First-principles data

Mg6Zn5In2Sb2O18F2 (space group I-4) by r2SCAN => net spin moment 0.00 Bohr magnetons per atom
CdSnO2(OH)2 (space group C2/m) by r2SCAN => bulk modulus B_0 99 GPa
ordered Ga0.75Al0.25N(102) surface (space group I-42m, No. 121) by r2SCAN => E_surf 2.15 J/m^2
Ba2ZnNiO5 (space group Amm2, No. 38) by r2SCAN+U => shear modulus G 46 GPa, modulus of elasticity 117 GPa
Sr3MoO6 (space group P2_1/c, No. 14) by r2SCAN => density ρ 5.14 g cm⁻³, ΔE vs. competing phases 13 meV/atom, cohesion energy 5.67 eV per atom
La2Th(0001) surface (space group P-3m1, No. 164) by r2SCAN+rVV10 => vacuum work function 3.47 eV
LaTaNi2Si2 (space group P-3m1, No. 164) by r2SCAN => formation energy from the elements -0.70 eV per atom
HfPt5Al (space group P4/mmm), (112) surface by r2SCAN => E_surf 1.98 J/m^2
Li3CuCl4 (space group Pmn21) by r2SCAN => net spin moment 0.00 Bohr magnetons per atom
Nb18Mo2O51 (space group C2/m) by PBEsol => average volume per atom 14.3 Å^3/atom
Sr3CuO2(O2)2 (space group P2_1/c, No. 14) by r2SCAN+U+rVV10 => average volume per atom 14.1 Å^3/atom
tetragonal WSi2 (space group I4/mmm), (001) surface, slab: large by RPBE => adsorption energy of atomic carbon at the GGA-RPBE level 1.48 eV, adsorption energy of atomic oxygen at the GGA-RPBE level -0.28 eV, DFT-RPBE ΔΔE_ads(C − O) 1.77 eV
Al3RuO6 (space group C2, No. 5) by HSE06 => theoretical energy gap 1.84 eV
WIr4Pb (space group I4/mmm, No. 139) by r2SCAN => formation energy from the elements -0.13 eV per atom
AgCu3O4 (space group P2/m) by r2SCAN => maximum local magnetic moment 0.49 μB, net magnetization 0.00 T, absolute value of the spin polarization at E_F 0.00 %, energy gain of the FM state over the most stable alternative spin configuration -30 meV per magnetic atom
BaCu2Se2(110) surface (space group Pnma, No. 62) by r2SCAN => E_surf 0.55 J/m^2
V2AlC MAX phase by r2SCAN => average volume per atom 11.8 Å^3/atom
Hg2TlI (space group I4/mmm, No. 139) by r2SCAN+rVV10 => density ρ 9.08 g cm⁻³, ΔE vs. competing phases 110 meV/atom, cohesion energy 1.55 eV per atom, DOS at the Fermi level 0.03 per eV per atom
AgOsO3 (space group F-43m, No. 216) by r2SCAN => formation energy from the elements -0.81 eV per atom
AuIn11Si12Se36 (space group P1, No. 1) by HSE06+D3 => net spin moment 0.00 Bohr magnetons per atom
Sn4Nb8W5O39 (space group P4) by r2SCAN => bulk modulus B_0 131 GPa
Pr7O8Te2 (space group R-3m, No. 166) by r2SCAN+D4 => formation energy from the elements -3.19 eV per atom
BaRh4Ir4Ga6Bi2 (space group P4/mmm) by r2SCAN => shear modulus G 51 GPa, modulus of elasticity 133 GPa
BiHf5Si5BO24 (space group Imm2, No. 44) by HSE06 => theoretical E_g (with SOC) 2.51 eV